Computed values

Compound & Space group & System & Theory & Remark & Result \\
\hline
rhombohedral PbSc$_2$SnO$_6$ & R3, No. 146 & - & DFT (PBEsol) & without LO-TO splitting & highest zone-center phonon frequency 654 cm⁻¹ \\
rhombohedral LaBi$_4$AgS$_8$ & R3m, No. 160 & - & LC-ωPBE & - & theoretical band gap 6.05 eV \\
tetragonal Sr$_2$InO$_3$Cl & P4/nmm, No. 129 & - & vdW-DF-C09 & - & hole mass (harmonic mean over directions) 0.862 m_e \\
hexagonal CaAgBi & P6$_3$mc, No. 186 & - & WC & - & volume 25.9 Å³ per atom \\
rhombohedral MgCdSSe & R3m, No. 160 & - & DFT (r2SCAN) & - & mean lattice thermal conductivity at 300 K 9.771 W/(m K); lattice thermal conductivity across the c axis at 300 K 10.87 W/(m K); lattice thermal conductivity along the c axis at 300 K 7.572 W/(m K); mean lattice thermal conductivity at 300 K with a single isotope of each element 10.12 W/(m K) \\
rhombohedral Mo$_2$WB$_6$ & R$\bar{3}$m, No. 166 & - & hybrid DFT (HSE06) & - & volume 8.7 Å³ per atom \\
ε1-Cu$_3$Ge & Pmmn, No. 59 & +1.5% biaxial strain in the (001) plane, other dimensions held & DFT (r2SCAN) & - & lowest optical phonon at the zone centre (negative if imaginary) 98.77 cm⁻¹ \\
tetragonal ZrCrAu$_8$ & P4/m, No. 83 & on the lattice of ZrTiAu8 & DFT (r2SCAN) & - & density of states within about 0.2 eV of the Fermi level 0.391 states/eV per atom; largest spin moment on one atom 3.857 μB \\